Simulation summary

AlN(10-10), with one OH on each top Al and one H on each top N, etch step *Al + *OH + HF(g) + H2O(g) → *Al-F + H2O(g) + H2O(g) (HF turning OH into H2O, with H2O as the proton's relay), 0.93 nm² cell / transition-state theory on HSE06-D3(BJ)//r2SCAN+rVV10 (remark: not checked against measurements; the products lie above the transition state; the surface is metastable, as it has a lower form) / log10(k/s⁻¹) for barrier crossing from the adsorbed state at 25 °C 6.0 / log10(k/s⁻¹) for barrier crossing from the adsorbed state at 250 °C 8.7 / log10(k/s⁻¹) for barrier crossing from the adsorbed state at 600 °C 10.1
α-cristobalite SiO2(101) surface with 4.9 single silanol groups/nm², reaction O-SiH2I* + OH → O-SiHI* + H2O (hydrogen abstraction by a radical; following O-H* + SiH2I2 → O-SiH2I* + HI; the grafted Si is bonded to one O of the surface), calculated in a cell of 1.63 square nanometers / transition-state theory on rev-vdW-DF2//r2SCAN+rVV10 (remark: not checked against measurements; a lower path may exist; depends by tenths of an eV on whether the radical is hydrogen-bonded; depends on whether the radical takes a hydrogen bond; the saddle may be that of another motion) / log10(k/s⁻¹) from the adsorbed state at 100 °C 10.5 / log10(k/s⁻¹) from the adsorbed state at 200 °C 11.1 / log10(k/s⁻¹) from the adsorbed state at 300 °C 11.5 / log10(k/s⁻¹) from the adsorbed state at 400 °C 11.8
YF3(010), ligand transfer F* + AlCl(CH3)2 → Cl* + AlF(CH3)2, which hands Cl to a top Y atom (originally bonded to 8 F), 1.66 nm² cell / transition-state theory on rev-vdW-DF2//r2SCAN+rVV10 (remark: r2SCAN+rVV10 missed its lab check on barriers; a higher saddle may lie on the way; a lower path may exist; the products lie above the transition state) / log10(k/s⁻¹) from the adsorbed state at 150 °C 8.5 / log10(k/s⁻¹) from the adsorbed state at 250 °C 9.3 / log10(k/s⁻¹) from the adsorbed state at 350 °C 9.8
(11-20) facet of α-AlF3, ligand transfer F* + BCl3 → Cl* + BFCl2, which hands Cl to a top Al atom (originally bonded to 5 F), simulation cell with a 1.39 nm² cross-section parallel to the surface / transition-state theory on ωB97M-V//r2SCAN+rVV10 (remark: r2SCAN+rVV10 missed its lab check on barriers; a lower path may exist; the products lie above the transition state) / log10(k/s⁻¹) from the adsorbed state at 150 °C 9.7 / log10(k/s⁻¹) from the adsorbed state at 250 °C 10.4 / log10(k/s⁻¹) from the adsorbed state at 350 °C 11.0
clean Si(001)-2×1 with its top two layers of Ge, reaction SiH4(g) → SiH3* + H* (dissociative adsorption) at the two atoms of one dimer (bare Ge and bare Ge), cell cross-section 2.36 nm² parallel to the surface / transition-state theory on HSE06-D3(BJ)//r2SCAN+rVV10 (remark: r2SCAN+rVV10 missed its lab check on barriers) / log10(k/s⁻¹) from the adsorbed state at 400 °C 6.1 / log10(k/s⁻¹) from the adsorbed state at 600 °C 7.5
clean GaN(10-10) but for one Sc atom in the closest like top site not directly bonded to the site, reaction H* + H* → H2(g) (recombinative desorption) at two bonded surface atoms (Ga-H and N-H), cell cross-section 1.32 nm² parallel to the surface / transition-state theory on rev-vdW-DF2//r2SCAN+rVV10 (remark: r2SCAN+rVV10 missed its lab check on barriers) / log k (base 10, s⁻¹), 700 °C 1.9 / log k (base 10, s⁻¹), 900 °C 3.9 / log k (base 10, s⁻¹), 1100 °C 5.3
α-phase Al2O3(0001) surface after hydroxylation, with an areal density of bridging OH of 15.3 nm⁻², reaction O-H* + (O)2BCl* → (O)3B* + HCl (later ligand exchange; following O-H* + BCl3 → O-BCl2* + HCl and then O-H* + O-BCl2* → (O)2BCl* + HCl; the grafted B is bonded to two O and one OH of the surface), cell cross-section 1.37 nm² parallel to the surface / transition-state theory on rev-vdW-DF2//r2SCAN+rVV10 (remark: r2SCAN+rVV10 missed its lab check on barriers; the products lie above the transition state) / log k (base 10, s⁻¹), 100 °C 10.8 / log k (base 10, s⁻¹), 200 °C 11.2 / log k (base 10, s⁻¹), 300 °C 11.5 / log k (base 10, s⁻¹), 400 °C 11.7
otherwise clean InAs(110), reaction SiH3* → SiH2* + H* (decomposition of an adsorbed fragment; the group's H moves to a surface In atom that is two bonds from its site, and its Si atom bonds to a surface As atom that is bonded to its site) at two bonded surface atoms (In-SiH3 and As-H), 1.57 nm² cell / transition-state theory on HSE06-D3(BJ)//r2SCAN+rVV10 (remark: r2SCAN+rVV10 missed its lab check on barriers) / log k (base 10, s⁻¹), 400 °C 0.4 / log k (base 10, s⁻¹), 550 °C 2.5 / log k (base 10, s⁻¹), 700 °C 3.9
Ge(100)-(2×1), SH + H on every dimer, non-alternating (all SH on the same side of the dimer row), reaction S-H* + SiH3(NiPr2) → S-SiH3* + HNiPr2 (first ligand exchange), cell cross-section 1.28 nm² parallel to the surface / transition-state theory on ωB97M-V//r2SCAN+rVV10 with a CCSD(T) cluster correction (remark: r2SCAN+rVV10 missed its lab check on barriers) / log10(k/s⁻¹) from the adsorbed state at 100 °C 6.3 / log10(k/s⁻¹) from the adsorbed state at 200 °C 7.5 / log10(k/s⁻¹) from the adsorbed state at 300 °C 8.3 / log10(k/s⁻¹) from the adsorbed state at 400 °C 8.9
β-Si3N4(0001) with 6.0 × 10¹⁴ Si-H and 6.0 × 10¹⁴ NH cm⁻², etch step (*N)2(*NH)SiH + HF(g) + HF(g) → (*N)(*NH)SiHF + *NH + HF(g) (HF breaking the Si-N back bond (to *N), with a second HF as the proton's relay), computational cell spanning 1.50 nm² in the surface plane / transition-state theory on rev-vdW-DF2//r2SCAN+rVV10 (remark: r2SCAN+rVV10 missed its lab check on barriers; the products lie above the transition state) / log10(k/s⁻¹) for barrier crossing from the adsorbed state at 25 °C -2.6 / log10(k/s⁻¹) for barrier crossing from the adsorbed state at 250 °C 3.7 / log10(k/s⁻¹) for barrier crossing from the adsorbed state at 600 °C 7.0
otherwise hydrogen-covered germanium (001)-(2×1) surface, reaction F* + H* → HF(g) (recombinative desorption) at facing atoms of two dimer rows (Ge-F and Sn-H), cell cross-section 2.56 nm² parallel to the surface / transition-state theory on HSE06-D3(BJ)//r2SCAN+rVV10 (remark: r2SCAN+rVV10 missed its lab check on barriers; a state with two lone dangling bonds may have a lower, spin-polarized form) / log k (base 10, s⁻¹), 300 °C -3.2 / log k (base 10, s⁻¹), 400 °C -0.8 / log k (base 10, s⁻¹), 500 °C 1.0
(01-12) GaF3 at the fivefold site, ligand transfer F* + HCOOH → HCOO* + HF, which hands HCOO to a top Ga atom (originally bonded to 5 F), simulation cell with a 2.01 nm² cross-section parallel to the surface / transition-state theory on HSE06-D3(BJ)//r2SCAN+rVV10 (remark: r2SCAN+rVV10 missed its lab check on barriers; a lower path may exist) / log10(k/s⁻¹) from the adsorbed state at 150 °C -3.1 / log10(k/s⁻¹) from the adsorbed state at 250 °C -0.1 / log10(k/s⁻¹) from the adsorbed state at 350 °C 1.9